Computed values

| crystal | space group | system | theory | remark | result |
|---|---|---|---|---|---|
| bare W(110) surface | - | surface W atom (bonded to 10 W, and to Ga of the adsorbate; level with the adsorbate-free surface's top heavy atom) beside intact adsorbed GaMe3, surface coverage 0.88 nm⁻² | r²SCAN on r²SCAN+rVV10 geometries | at best metastable, as a reacted form is lower | ground-state q_Bader(W) -0.04 e; final-state partial charge on W from Bader analysis, including the charge of the core hole -0.65 e |
| hydroxylated α-Al2O3(0001), with 15.3 bridging OH per nm² | - | W atom (in C5O5W; bonded to 5 C, and to O of the surface) of the adsorbed product of the step W(CO)6 → W(CO)5* + CO, coverage 0.73 per nm² | r²SCAN on r²SCAN+rVV10 geometries | the product may have lower forms | ground-state q_Bader(W) 1.60 e; final-state partial charge on W from Bader analysis, including the charge of the core hole 1.36 e; Bader electron gain ΔN of the adsorbate in response to core ionization (overestimates the transferred charge) 0.16 |
| AlN (10-10) face with all top aluminum sites singly occupied by OH and all top nitrogen sites singly occupied by hydrogen | - | W atom (in F5W; bonded to 5 F, and to O of the surface) of the adsorbed product of the step O-H* + WF6 → O-WF5* + HF, surface coverage 1.08 nm⁻² | r²SCAN on r²SCAN+rVV10 geometries | the surface is metastable, as it has a lower form; the product may have lower forms | ground-state q_Bader(W) 3.35 e |
| interstitial W atom in OSG (SiCOH) with two methyl groups per three Si atoms | - | q = +1, mean over supercells | r2SCAN meta-GGA | the glass is a bond-switching model; a saddle is unconfirmed | Q_Bader(W) at the saddle point of the migration path 1.44 e; total magnetic moment at the transition state of migration 2 μB; d_min(W–X), X = any atom, migration saddle point 1.67 Å; saddle-point strain energy of the amorphous network during migration 7.18 eV |
| TiSi2 | Cmcm | W diffusion by exchange with a vacancy, replacing titanium, paired with a titanium vacancy, with a < c < b | r2SCAN meta-GGA | - | QTAIM charge of W in the ground-state configuration 0.29 e; magnetic moment of W in the lowest-energy state 0 μB; relaxation volume in the lowest-energy state -7.4 Å^3; closest W-Si contact in the lowest-energy structure 2.57 Å |